DFT results

Compound, Case, Functional, Remark, Result
"substrate-free ZrO2 film 5 cation layers thick, cut parallel to the (-111) plane of the monoclinic P21/c crystal", adsorbate density 3 HCl/44 Å² on each face, r2SCAN+rVV10, not checked against measurements, "mean bond length in cation layer 1 (counted from the surface, mean of both faces) 2.183 Å; mean bond length in cation layer 2 (counted from the surface, mean of both faces) 2.140 Å; mean bond length in cation layer 3 (counted from the surface, mean of both faces) 2.142 Å"
a free-standing (011) film of 12 cation layers cut from polar orthorhombic (Pca21) Hf0.5Zr0.5O2, "polar axis c, Hf and Zr in alternate planes, with 1 × (F⁻ added on the positive face and O replaced by F on the negative face) per 37 Å² cell", r2SCAN+rVV10, not checked against measurements, mean bond length in cation layer 1 (counted from the polarization's positive face) 2.075 Å; mean bond length in cation layer 2 (counted from the polarization's positive face) 2.134 Å; mean bond length in cation layer 3 (counted from the polarization's positive face) 2.143 Å; mean bond length in cation layer 4 (counted from the polarization's positive face) 2.140 Å; mean bond length in cation layer 5 (counted from the polarization's positive face) 2.140 Å; mean bond length in cation layer 6 (counted from the polarization's positive face) 2.139 Å
a free-standing (011) film of 8 cation layers cut from polar orthorhombic (Pca21) HfO2, "polar axis c, with 4 H2O taken up on each face and 1 × (H⁺ taken off on the positive face and H⁺ added on the negative face) per 37 Å² cell", r2SCAN+rVV10, not checked against measurements, mean bond length in cation layer 1 (counted from the polarization's positive face) 2.105 Å; mean bond length in cation layer 2 (counted from the polarization's positive face) 2.139 Å; mean bond length in cation layer 3 (counted from the polarization's positive face) 2.130 Å; mean bond length in cation layer 4 (counted from the polarization's positive face) 2.132 Å; mean bond length in cation layer 5 (counted from the polarization's positive face) 2.131 Å; mean bond length in cation layer 6 (counted from the polarization's positive face) 2.132 Å